Calculated properties

At the LAK on r²SCAN geometries level, an In atom (bonded to 6 O at 2.11 to 2.36 Å) in amorphous In-Zn-O with In:Zn = 1:1 (quenched sample no. 3, free of defects) (remark: such values missed their lab check, which had only other elements; a learned potential made the glass) shows an indium-115 quadrupolar coupling C_Q of 203 MHz.
At the LAK on r²SCAN geometries level, an In atom (bonded to 5 O; 3.33 Å from the defect) at interstitial H (charge -1; as a hydroxyl; nearest metals In at 2.6 Å, In at 2.7 Å, In at 2.9 Å, Ga at 3.1 Å and In at 3.3 Å) in InGaZnO4 in a low-density amorphous state at 5.53 g/cm³ (remark: such values missed their lab check, which had only other elements; a learned potential made the glass; metals trap two of the electrons, and in HSE06 such forms are almost never as stable as charge +1) shows an indium-115 quadrupolar coupling C_Q of -190 MHz.
At the LAK on r²SCAN geometries level, an In atom (bonded to 5 O; 3.46 Å from the defect) at interstitial H (charge +1; as a hydroxyl; nearest metals Ga at 2.5 Å, In at 2.7 Å, Ga at 2.9 Å, Ga at 3.2 Å and In at 3.2 Å) in amorphous In-Ga oxide (In:Ga = 3:1) (remark: such values missed their lab check, which had only other elements; a learned potential made the glass) shows an indium-115 quadrupolar coupling C_Q of 299 MHz.
According to LAK on r²SCAN geometries, an In atom (bonded to 6 O at 2.07 to 2.28 Å) (the lower in coupling of 2 such) in am-In2O3 (quenched sample no. 2, free of defects) (remark: such values missed their lab check, which had only other elements; a learned potential made the glass) has an indium-115 quadrupolar coupling C_Q of -111 MHz.
According to r²SCAN, an In atom (neighbours O at 2.01, 2.03, 2.12, 2.17 and 2.57 Å; nearest metal Ga at 3.05 Å; 2.51 Å from the defect) at an O vacancy (charge +2; the missing O was bonded to 2 In and 1 Ga; nearest metals Ga at 2.2 Å, In at 2.5 Å, In at 2.6 Å, Ga at 3.1 Å and In at 3.4 Å) in amorphous oxide with a metal composition of In:Ga:Zn = 1:4:1 (remark: such values missed their lab check, which had only other elements; a learned potential made the glass) has an indium-115 quadrupolar coupling C_Q of 320 MHz and an electric field gradient asymmetry parameter of 0.47.
According to HSE06 on r²SCAN geometries, an In atom (bonded to 5 O; to 4 O without the defect; 3.76 Å from the defect) at interstitial H (charge -1; as H on metal; nearest metals Zn at 1.6 Å, In at 2.1 Å, Ga at 2.7 Å, In at 2.8 Å and In at 3.3 Å) in amorphous oxide with a metal composition of In:Ga:Zn = 2:2:1 (remark: such values missed their lab check, which had only other elements; a learned potential made the glass; usually not the lowest form at this charge; includes a lasting rearrangement of the glass) has an indium-115 quadrupolar coupling C_Q of 198 MHz.
According to HSE06 on r²SCAN geometries, an In atom (bonded to 5 O and 1 H; to 6 O without the defect; 1.96 Å from the defect) at an O vacancy holding one H (charge +1; as H on metal; the missing O was bonded to 3 In and 1 Ga; nearest metals Ga at 1.9 Å, In at 2.2 Å, In at 2.5 Å, In at 2.8 Å and In at 3.2 Å) in amorphous In-Ga-O with In:Ga = 1:1 (remark: such values missed their lab check, which had only other elements; a learned potential made the glass) has an indium-115 quadrupolar coupling C_Q of -304 MHz.
At the LAK on r²SCAN geometries level, an In atom (bonded to 5 O at 2.11 to 2.29 Å) in amorphous In-Zn-O with In:Zn = 1:5 (quenched sample no. 2, free of defects) (remark: such values missed their lab check, which had only other elements; a learned potential made the glass) shows an indium-115 quadrupolar coupling C_Q of 159 MHz.
According to LAK on r²SCAN geometries, an In atom (bonded to 6 O; 3.62 Å from the defect) at interstitial H (charge +1; as a hydroxyl; nearest metals Zn at 2.2 Å, In at 2.6 Å, In at 2.7 Å, In at 2.8 Å and In at 2.9 Å) in amorphous oxide with a metal composition of In:Ga:Zn = 10:1:1 (remark: such values missed their lab check, which had only other elements; a learned potential made the glass) has an indium-115 quadrupolar coupling C_Q of 131 MHz.
At the r²SCAN with semicore states level, an In atom (bonded to 5 O at 2.11 to 2.37 Å) in amorphous oxide with a metal composition of In:Ga:Zn = 2:1:1 (quenched sample no. 4, free of defects) (remark: such values missed their lab check, which had only other elements; a learned potential made the glass) shows an indium-115 quadrupolar coupling C_Q of -240 MHz.
At the r²SCAN level, an In atom (bonded to 6 O; 3.82 Å from the defect) at an O vacancy holding one H (charge +1; as H on metal; the missing O was bonded to 1 In and 3 Zn; nearest metals Zn at 1.7 Å, Zn at 1.9 Å, In at 2.2 Å, Zn at 2.5 Å and Ga at 3.6 Å) in amorphous oxide with a metal composition of In:Ga:Zn = 1:1:4 (remark: such values missed their lab check, which had only other elements; a learned potential made the glass) shows an indium-115 quadrupolar coupling C_Q of 89 MHz and an electric field gradient asymmetry parameter of 0.30.
At the LAK on r²SCAN geometries level, an In atom (neighbours O at 2.17, 2.21, 2.24, 2.25 and 2.26 Å; H at 1.85 Å; nearest metal Ga at 3.20 Å; 1.85 Å from the defect) at an O vacancy holding one H (charge -1; as H on metal; the missing O was bonded to 4 In; nearest metals Ga at 1.7 Å, In at 1.7 Å, In at 1.8 Å, In at 3.2 Å and Zn at 3.6 Å) in amorphous oxide with a metal composition of In:Ga:Zn = 4:1:1 (remark: such values missed their lab check, which had only other elements; a learned potential made the glass; it may ionize in a larger cell; metals trap two of the electrons, and in HSE06 such forms are almost never as stable as charge +1) shows an indium-115 quadrupolar coupling C_Q of 166 MHz and an electric field gradient asymmetry parameter of 0.75.
At the LAK on r²SCAN geometries level, an In atom (bonded to 6 O; 2.55 Å from the defect) at an O vacancy holding one H (charge +1; as H on metal; the missing O was bonded to 2 In and 2 Zn; nearest metals Zn at 1.8 Å, Zn at 1.9 Å, In at 2.0 Å, In at 2.6 Å and In at 3.7 Å) in amorphous oxide with a metal composition of In:Ga:Zn = 4:2:3 (remark: such values missed their lab check, which had only other elements; a learned potential made the glass) shows an indium-115 quadrupolar coupling C_Q of -223 MHz.
According to HSE06 on r²SCAN geometries, an In atom (bonded to 5 O at 2.05 to 2.23 Å) in amorphous In-Zn-O with In:Zn = 2:1 (quenched sample no. 2, free of defects) (remark: such values missed their lab check, which had only other elements; a learned potential made the glass; the sign means little, as η is near 1) has an indium-115 quadrupolar coupling C_Q of -149 MHz.
At the r²SCAN level, an In atom (bonded to 7 O; 2.77 Å from the defect) at interstitial H (charge +1; as a hydroxyl; nearest metals In at 2.4 Å, In at 2.8 Å, Zn at 2.8 Å, In at 2.8 Å and In at 2.9 Å) in amorphous In-Ga-Zn oxide (In:Ga:Zn = 3:1:1) (remark: such values missed their lab check, which had only other elements; a learned potential made the glass) shows an indium-115 quadrupolar coupling C_Q of -209 MHz and an electric field gradient asymmetry parameter of 0.34.
At the LAK on r²SCAN geometries level, an In atom (bonded to 5 O; 3.95 Å from the defect) at an O vacancy holding one H (charge +1; as H on metal; the missing O was bonded to 1 In, 2 Ga and 1 Zn; nearest metals Ga at 1.8 Å, In at 2.0 Å, Ga at 2.5 Å, Zn at 2.6 Å and Ga at 3.7 Å) in amorphous oxide with a metal composition of In:Ga:Zn = 1:2:1 (remark: such values missed their lab check, which had only other elements; a learned potential made the glass) shows an indium-115 quadrupolar coupling C_Q of 285 MHz.